Calculated properties

With HSE06 on r²SCAN geometries, we obtain for a Ga atom (bonded to 4 O at 1.82 to 1.88 Å) (the lower in coupling of 2 such) in amorphous InGaZnO4 of low density (5.53 g/cm³) (defect-free, quenched sample 1) (remark: such values missed their lab check; a learned potential made the glass; the sign means little, as η is near 1) a ⁷¹Ga NMR quadrupolar coupling parameter C_Q of 13.0 MHz.